{"compound": "α-Al2O3", "space_group": "R-3c", "system": "interstitial Ir, charge +1, atom: Ir with 6 O at 2.01 to 2.54 Å and 2 Al at 2.20 to 2.36 Å, part of the defect", "method": "r²SCAN ΔSCF", "remark": "such values missed their lab check, which had only other elements; the frozen core may make Ir's shifts too large", "Ir 4f BE shift referenced to the iridium-on-aluminum defect with charge 0 [eV]": -1.30, "initial-state term of ΔE_B(Ir 4f) (reference: Ir on the Al site, defect charge 0) [eV]": -1.14, "Ir 4f XPS shift due to final-state effects (referenced to iridium substituting for aluminum in the 0 charge state) [eV]": -0.16}